Computed values

B8 FeO (space group P63/mmc) | HSE03 | net magnetic moment μ: 0.00 μ_B/atom
MgMn$_{6}$Sn$_{6}$ (space group P6/mmm), spins ferromagnetic | DFT (PBE) | enthalpy of formation: -0.01 eV atom⁻¹